Simulation summary

When Cu6Zn2Ge (space group P-1) is calculated with RPA on RPBE's orbitals, for r²SCAN's lowest face, the surface energy in the random phase approximation is 1.20 J/m^2.
We ran RPA on RPBE's orbitals, for rev-vdW-DF2's lowest face on mitrofanovite Pt3Te4 and found that its surface energy in the random phase approximation is 0.33 J/m^2.